Calculated properties

According to optB88-vdW, ScSb3Se3Te3 (No. 8) has a ΔE_f of -0.5 eV/atom.
According to MACE-MPA-0+D3(BJ) (machine-learned potential), CuSbBr4 (No. 10) has a ΔE_f of -0.7 eV/atom.
At the RPBE level, Co5Ni3SiGe3 (No. 156) (remark: doubtful: it includes the strain energy of another functional's geometry) shows a ΔE_f of -0.1 eV/atom.
At the DFT (LDA) level, Pd6AlBBi (P-6) (remark: doubtful: it includes the strain energy of another functional's geometry) shows a ΔE_f of -0.4 eV/atom.
At the DFT-PBEsol level, CdMnTe2 (No. 31) (remark: not the ground state) shows a ΔE_f of -0.1 eV/atom.
At the PBE+D3(BJ) level, GaAl2N3 (P3m1) (P3m1 order with 17% unlike pairs) (remark: doubtful: it includes the strain energy of another functional's geometry) shows a ΔE_f of -1.2 eV/atom.
According to rSCAN, TiTaRu4 (F-43m) (remark: doubtful: it includes the strain energy of another functional's geometry) has a ΔE_f of -0.1 eV/atom.
According to DFT-PBE, zinc-blende SiGe (No. 216) has a ΔE_f of 0.0 eV/atom.
At the DFT-PBEsol level, NiAuIn2 (No. 12) shows a ΔE_f of -0.2 eV/atom.
At the DFT-PBE level, NiSn4 (No. 68) shows a ΔE_f of -0.1 eV/atom.
According to DFT-PBE, Ag6NAs (No. 187) (remark: doubtful: it includes the strain energy of another functional's geometry) has a ΔE_f of 0.6 eV/atom.
According to PET-MAD-S 1.6 (machine-learned potential), K2WAgCl6 (Fm-3m) has a ΔE_f of -1.2 eV/atom.
According to DFT-PBEsol, Nb2AsP (No. 9) has a ΔE_f of -0.9 eV/atom.
According to DFT-PBE, MoCu5 (No. 182) has a ΔE_f of 0.3 eV/atom.
According to DFT-PBEsol, Sc2InN3 (No. 164) has a ΔE_f of -1.3 eV/atom.
According to DFT-r2SCAN, MnFeCoSn (No. 216) (remark: doubtful: it includes the strain energy of another functional's geometry) has a ΔE_f of 0.1 eV/atom.